{"formula": "Ba5Bi2O10", "sg": "Cc", "case": "Cl on O's site, site 4a at 0.45 0.42 0.37, in equilibrium with the phases into which the crystal would decompose", "xc": "r2SCAN with HSE06 band edges", "remark": "further charges may be stable", "formation energy with Fermi level at valence band top (charge +1) [eV]": -1.63}
{"formula": "Ba2LaBiO6", "sg": "C2/m", "case": "yttrium-for-barium substitution (Y_{Ba}), Δμ at the growth limit of lowest defect ΔHf", "xc": "r2SCAN with HSE06 band edges", "formation energy with Fermi level at valence band top (charge +1) [eV]": -0.23}
{"formula": "Lu2WO6", "sg": "P212121", "case": "W on Lu's site, site 4a at 0.01 0.1 0.47, in the growth that favours it most", "xc": "r2SCAN with HSE06 band edges", "remark": "further charges may be stable", "formation energy with Fermi level at valence band top (charge +3) [eV]": -8.86, "formation energy with Fermi level at valence band top (charge +2) [eV]": -5.49, "formation energy with Fermi level at valence band top (charge +1) [eV]": -1.82, "formation energy with Fermi level at valence band top (charge 0) [eV]": 2.09, "formation energy with Fermi level at valence band top (charge -1) [eV]": 6.43, "formation energy with Fermi level at valence band top (charge -2) [eV]": 10.65}
{"formula": "HfOS", "sg": "P2_13", "case": "niobium-for-hafnium substitution (Nb_{Hf}), Δμ at the growth limit of lowest defect ΔHf", "xc": "r2SCAN with HSE06 band edges", "formation energy with Fermi level at valence band top (charge +1) [eV]": -0.82, "formation energy with Fermi level at valence band top (charge 0) [eV]": 1.44, "formation energy with Fermi level at valence band top (charge -1) [eV]": 4.13}
{"formula": "Sr2TiO(PO4)2", "sg": "Cc", "case": "aluminum-for-titanium substitution (Al_{Ti}), Δμ at the growth limit of lowest defect ΔHf", "xc": "r2SCAN with HSE06 band edges", "remark": "further charges may be stable", "formation energy with Fermi level at valence band top (charge 0) [eV]": 1.07}
{"formula": "LaCuOS", "sg": "P4/nmm", "case": "zirconium-for-lanthanum substitution (Zr_{La}), Δμ at the growth limit of lowest defect ΔHf", "xc": "r2SCAN with HSE06 band edges", "formation energy with Fermi level at valence band top (charge +1) [eV]": -0.08}
{"formula": "T-YTaO4", "case": "tungsten-for-tantalum substitution (W_{Ta}), Δμ at the growth limit of lowest defect ΔHf", "xc": "r2SCAN with HSE06 band edges", "formation energy with Fermi level at valence band top (charge +1) [eV]": -3.68, "formation energy with Fermi level at valence band top (charge 0) [eV]": 0.56, "formation energy with Fermi level at valence band top (charge -1) [eV]": 5.46}
{"formula": "valentinite (Sb2O3)", "case": "interstitial copper (Cu_{i}), Δμ at the growth limit of lowest defect ΔHf", "xc": "r2SCAN with HSE06 band edges", "formation energy with Fermi level at valence band top (charge +1) [eV]": -0.22}
{"formula": "cubic HfW2O8", "case": "vanadium-for-hafnium substitution, Δμ at the growth limit of lowest defect ΔHf", "xc": "r2SCAN with HSE06 band edges", "formation energy with Fermi level at valence band top (charge +1) [eV]": -1.48, "formation energy with Fermi level at valence band top (charge 0) [eV]": 0.90, "formation energy with Fermi level at valence band top (charge -1) [eV]": 4.14, "formation energy with Fermi level at valence band top (charge -2) [eV]": 8.79}
{"formula": "Hg2(AsO4)F", "sg": "C2/c", "case": "lanthanum-for-mercury substitution (La_{Hg}), 8f (0.05, 0.25, 0.49), at equilibrium with the competing phases the host would decompose into", "xc": "r2SCAN with HSE06 band edges", "remark": "further charges may be stable", "formation energy with Fermi level at valence band top (charge +1) [eV]": -0.40}
{"formula": "fergusonite YNbO4", "sg": "C2/c", "case": "iron-for-niobium substitution (Fe_{Nb}), Δμ at the growth limit of lowest defect ΔHf", "xc": "r2SCAN with HSE06 band edges", "formation energy with Fermi level at valence band top (charge +1) [eV]": 0.46, "formation energy with Fermi level at valence band top (charge 0) [eV]": 1.80, "formation energy with Fermi level at valence band top (charge -1) [eV]": 3.90, "formation energy with Fermi level at valence band top (charge -2) [eV]": 6.08, "formation energy with Fermi level at valence band top (charge -3) [eV]": 10.86}
{"formula": "Ba2YTaO6", "sg": "Fm-3m", "case": "N on O's site, in the growth that favours it most", "xc": "r2SCAN with HSE06 band edges", "remark": "further charges may be stable; The perfect crystal gains by a distortion that a defect or a carrier set off in another calculation, so it is probably unstable at 0 K, and these numbers are for the undistorted form", "formation energy with Fermi level at valence band top (charge +3) [eV]": -2.15, "formation energy with Fermi level at valence band top (charge +2) [eV]": -1.36, "formation energy with Fermi level at valence band top (charge +1) [eV]": 0.34}
{"formula": "MgHgO2", "sg": "R-3m", "case": "mercury on the magnesium site (Hg_{Mg}), in equilibrium with the host's decomposition products", "xc": "r2SCAN with HSE06 band edges", "formation energy with Fermi level at valence band top (charge +1) [eV]": -0.26, "formation energy with Fermi level at valence band top (charge 0) [eV]": 0.81}
{"formula": "Au2(Se2O5)(SeO3)2", "sg": "C2/c", "case": "interstitial copper (Cu_{i}), in equilibrium with the host's decomposition products", "xc": "r2SCAN with HSE06 band edges", "remark": "further charges may be stable", "formation energy with Fermi level at valence band top (charge +2) [eV]": -0.99, "formation energy with Fermi level at valence band top (charge +1) [eV]": 0.03}
{"formula": "Sr2MgWO6", "sg": "I4/m", "case": "Nb on W's site, in the growth that favours it most", "xc": "r2SCAN with HSE06 band edges", "formation energy with Fermi level at valence band top (charge 0) [eV]": 1.19, "formation energy with Fermi level at valence band top (charge -1) [eV]": 2.22}
{"formula": "La4N2Se3", "sg": "C2/c", "case": "selenium on the nitrogen site (Se_{N}), Δμ at the growth limit of lowest defect ΔHf", "xc": "r2SCAN+rVV10 with HSE06 band edges", "remark": "further charges may be stable", "formation energy with Fermi level at valence band top (charge +1) [eV]": -0.34, "formation energy with Fermi level at valence band top (charge 0) [eV]": 2.01}
{"formula": "Sr5Ge2N6", "sg": "C2/c", "case": "nitrogen interstitial (N_{i}), in equilibrium with the host's decomposition products", "xc": "r2SCAN with HSE06 band edges", "remark": "further charges may be stable", "formation energy with Fermi level at valence band top (charge +3) [eV]": -0.48, "formation energy with Fermi level at valence band top (charge +2) [eV]": 0.01}
{"formula": "LiBa2ReN4", "sg": "P2_1/m", "case": "rhenium monovacancy (V_{Re}), Δμ at the growth limit of lowest defect ΔHf", "xc": "r2SCAN with HSE06 band edges", "formation energy with Fermi level at valence band top (charge +2) [eV]": -0.45, "formation energy with Fermi level at valence band top (charge +1) [eV]": 0.97}
{"formula": "NaSmSe2", "sg": "R-3m", "case": "samarium interstitial (Sm_{i}), Δμ at the growth limit of lowest defect ΔHf", "xc": "r2SCAN+rVV10 with HSE06 band edges", "remark": "further charges may be stable", "formation energy with Fermi level at valence band top (charge +3) [eV]": -4.10, "formation energy with Fermi level at valence band top (charge +2) [eV]": -2.13}
{"formula": "monoclinic Ba2BiSbO6", "case": "cobalt-for-antimony substitution (Co_{Sb}), Δμ at the growth limit of lowest defect ΔHf", "xc": "r2SCAN with HSE06 band edges", "remark": "further charges may be stable", "formation energy with Fermi level at valence band top (charge 0) [eV]": 1.04, "formation energy with Fermi level at valence band top (charge -1) [eV]": 1.84}
{"formula": "NH4CsF2", "sg": "Pnma", "case": "fluorine interstitial (F_{i}), in equilibrium with the host's decomposition products", "xc": "r2SCAN with HSE06 band edges", "formation energy with Fermi level at valence band top (charge +1) [eV]": 0.65}
{"formula": "La6WO12", "sg": "R-3", "case": "Co on W's site, in the growth that favours it most", "xc": "r2SCAN with HSE06 band edges", "formation energy with Fermi level at valence band top (charge -4) [eV]": 11.94}
{"formula": "pyrochlore Sc2Si2O7", "sg": "Fd-3m", "case": "interstitial Si, in the growth that favours it most", "xc": "r2SCAN with HSE06 band edges", "formation energy with Fermi level at valence band top (charge +2) [eV]": -0.70}
{"formula": "wurtzite CdSe", "sg": "P6_3mc", "case": "oxygen-for-selenium substitution (O_{Se}), Δμ at the growth limit of lowest defect ΔHf", "xc": "r2SCAN+rVV10 with HSE06 band edges", "formation energy with Fermi level at valence band top (charge 0) [eV]": 0.79}
{"formula": "triclinic CaGe2O5", "case": "chlorine-for-oxygen substitution (Cl_{O}), 2i site, fractional coordinates 0.38, 0.23, 0.07, growth regime where this defect forms most readily", "xc": "r2SCAN with HSE06 band edges", "formation energy with Fermi level at valence band top (charge +1) [eV]": -0.85}
{"formula": "K2ZrGe2O7", "sg": "C2/c", "case": "aluminum-for-germanium substitution (Al_{Ge}), Δμ at the growth limit of lowest defect ΔHf", "xc": "r2SCAN with HSE06 band edges", "remark": "further charges may be stable", "formation energy with Fermi level at valence band top (charge 0) [eV]": 1.29, "formation energy with Fermi level at valence band top (charge -1) [eV]": 3.16}
{"formula": "Ag2W2O7", "sg": "P-1", "case": "tantalum-for-tungsten substitution (Ta_{W}), 2i site at (0.23, 0.79, 0.05), in equilibrium with the host's decomposition products", "xc": "r2SCAN with HSE06 band edges", "remark": "further charges may be stable", "formation energy with Fermi level at valence band top (charge +1) [eV]": 2.10, "formation energy with Fermi level at valence band top (charge 0) [eV]": 1.32, "formation energy with Fermi level at valence band top (charge -1) [eV]": 1.99}
{"formula": "triclinic WO3", "sg": "P-1", "case": "Sb on W's site, site 2i at 0.25 0.53 0.72, in the growth that favours it most", "xc": "r2SCAN with HSE06 band edges", "formation energy with Fermi level at valence band top (charge 0) [eV]": 2.06, "formation energy with Fermi level at valence band top (charge -1) [eV]": 2.98}
{"formula": "RhSF", "sg": "P3m1", "case": "fluorine interstitial (F_{i}), Δμ at the growth limit of lowest defect ΔHf", "xc": "r2SCAN+rVV10 with HSE06 band edges", "formation energy with Fermi level at valence band top (charge +1) [eV]": 0.15}
{"formula": "Al2Se3", "sg": "Cc", "case": "manganese-for-aluminum substitution (Mn_{Al}), 4a site at x = 0.03, y = 0.25, z = 0.5, growth conditions giving the lowest defect formation energy", "xc": "r2SCAN+rVV10 with HSE06 band edges", "formation energy with Fermi level at valence band top (charge 0) [eV]": 0.84}
{"formula": "cubic La2O3", "sg": "Ia-3", "case": "Ca on La's site, site 24d at 0.28 0 0.25, in the growth that favours it most", "xc": "r2SCAN with HSE06 band edges", "remark": "further charges may be stable", "formation energy with Fermi level at valence band top (charge +1) [eV]": 0.77}
{"formula": "C6H6NNaO3S", "sg": "P2_1/c", "case": "fluorine-for-oxygen substitution (F_{O}), position 4e, fractional coordinates 0.09, 0.24, 0.46, with the crystal's decomposition phases as atomic reservoirs", "xc": "r2SCAN+rVV10 with HSE06 band edges", "formation energy with Fermi level at valence band top (charge +1) [eV]": 0.74}